Computed values

| formula | case | functional | remark | distance from the impinging particle to its closest neighbor after 142.4 fs of simulation time [Å] | distance from the impinging particle to its closest neighbor after 178.4 fs of simulation time [Å] | distance from the impinging particle to its closest neighbor after 244.4 fs of simulation time [Å] | distance from the impinging particle to its closest neighbor after 304.4 fs of simulation time [Å] | distance from the impinging particle to its closest neighbor after 334.4 fs of simulation time [Å] | distance from the impinging particle to its closest neighbor after 394.4 fs of simulation time [Å] |
|---|---|---|---|---|---|---|---|---|---|
| bare Pt(111) | one impact of a neutral 4 eV Xe atom, incident at 45° from the normal, on a line that passes 1.61 Å from Pt at the top and 0.84 Å from Pt at the top, slab at 0 K, depths below the host's highest atom, negative above it | r2SCAN molecular dynamics | one trajectory, not a mean | 2.31 | 2.88 | 3.14 | 3.73 | 4.07 | 4.55 |